- cadmium nitride (CdN$_6$) [No. 5], +2.4% [100] uniaxial strain, lateral dimensions fixed: r²SCAN+SOC strain energy 1.117 meV/atom, σ (uniaxial, tension positive) 1.042 GPa
- IrAsTe [No. 31], +1% equibiaxial strain in (100): DFT (LDA) strain energy 3.042 meV/atom, ⟨σ$_∥$⟩ (tension positive) 2.431 GPa
- zinc dioxide (ZnO$_2$) [No. 205], +2% equibiaxial strain in (001): DFT-PBEsol strain energy 5.588 meV/atom, ⟨σ$_∥$⟩ (tension positive) 4.428 GPa
- intermetallic ScPtPdIn [No. 216], -3.6% equibiaxial strain in (111): MACE-MPA-0 (machine-learned potential) strain energy 36.77 meV/atom, ⟨σ$_∥$⟩ (tension positive) -9.436 GPa
- Fe3Al [Fm-3m], +3.6% biaxial strain in the (111) plane, other dimensions held: MEAM (force field) strain energy 32.00 meV/atom, ⟨σ$_∥$⟩ (tension positive) 10.90 GPa
- MgGeP2 [I-42d], -1% biaxial strain in the (100) plane: DFT-PBEsol strain energy 1.312 meV/atom, ⟨σ$_∥$⟩ (tension positive) -0.968 GPa
- SiGe [No. 186], -0.5% equibiaxial strain in (10$\bar{1}$0): PET-MAD-S 1.6 (machine-learned potential) strain energy 0.467 meV/atom, ⟨σ$_∥$⟩ (tension positive) -0.776 GPa
- intermetallic Co$_2$HfGa [No. 123], +1.5% equibiaxial strain in (001): DFT-PBEsol (remark: doubtful) strain energy 3.482 meV/atom
- copper thallium telluride (CuTlTe$_2$) [No. 122], ε$_{biax}$ = -1.5% in the (001) plane, all other strains zero: PET-MAD-S 1.6 (machine-learned potential) strain energy 4.452 meV/atom, ⟨σ$_∥$⟩ (tension positive) -1.567 GPa
- Mg2Zn3SSe4 [R3m], -0.8% biaxial strain in the (10-10) plane: r²SCAN+D3(BJ) strain energy 0.971 meV/atom, ⟨σ$_∥$⟩ (tension positive) -0.850 GPa
- rock-salt cadmium(II) sulfide, +3% uniaxial deformation along [001]: PET-OMAD-S (machine-learned potential) strain energy 5.312 meV/atom, σ (uniaxial, tension positive) 2.732 GPa
- B-V2O5 [C2/c], +1.5% biaxial strain in the (010) plane: PET-OMat-S (machine-learned potential) strain energy 3.462 meV/atom, ⟨σ$_∥$⟩ (tension positive) 3.463 GPa
- zinc gallium selenide (Zn$_3$Ga$_2$Se$_6$) [No. 146], -1% uniaxial deformation along [0001]: DFT (LDA) strain energy 0.844 meV/atom, σ (uniaxial, tension positive) -1.079 GPa
- Rb$_2$CsKAg$_4$S$_4$ [No. 12], -1% equibiaxial strain in (100): DFT-r2SCAN strain energy 1.867 meV/atom, ⟨σ$_∥$⟩ (tension positive) -1.117 GPa
- h-magnesia, -0.75% equibiaxial strain in (11$\bar{2}$0): MACE-MPA-0 (machine-learned potential) strain energy 0.649 meV/atom, ⟨σ$_∥$⟩ (tension positive) -1.232 GPa
- In$_2$PAs [No. 156], ε$_{biax}$ = +2.4% in the (0001) plane, all other strains zero: DFT-r2SCAN strain energy 14.04 meV/atom, ⟨σ$_∥$⟩ (tension positive) 3.274 GPa
- intermetallic Sc$_2$NbZn [No. 123], -2.4% equibiaxial strain in (100): PET-OMat-S (machine-learned potential) strain energy 10.35 meV/atom, ⟨σ$_∥$⟩ (tension positive) -3.467 GPa
- wolframite-type indium orthovanadate [No. 13], +1.5% equibiaxial strain in (001): DFT-PBEsol strain energy 3.990 meV/atom, ⟨σ$_∥$⟩ (tension positive) 3.795 GPa
- AlAsSiSe [No. 156], +2% [11$\bar{2}$0] uniaxial strain, lateral dimensions fixed: rVV10 strain energy 3.298 meV/atom, σ (uniaxial, tension positive) 2.078 GPa
- RbTaF3 [Pm-3m], -2.25% biaxial strain in the (001) plane: DFT-PBEsol (remark: doubtful) strain energy 6.228 meV/atom
- Si$_7$C [No. 25], +2.4% uniaxial deformation along [010]: mBEEF strain energy 6.419 meV/atom, σ (uniaxial, tension positive) 4.993 GPa
- Ba$_2$AuO$_2$Cl [No. 166], ε$_{biax}$ = +2% in the (11$\bar{2}$0) plane, all other strains zero: DFT-PBEsol strain energy 6.023 meV/atom, ⟨σ$_∥$⟩ (tension positive) 1.828 GPa
- intermetallic Ti$_2$Rh [No. 139], -2.4% equibiaxial strain in (001): PET-OMAD-S (machine-learned potential) strain energy 11.87 meV/atom, ⟨σ$_∥$⟩ (tension positive) -5.154 GPa
- K2NiF4-type Rb2MgF4 [I4/mmm], +1% uniaxial strain along [100]: DFT-PBEsol strain energy 0.351 meV/atom, σ (uniaxial, tension positive) 0.690 GPa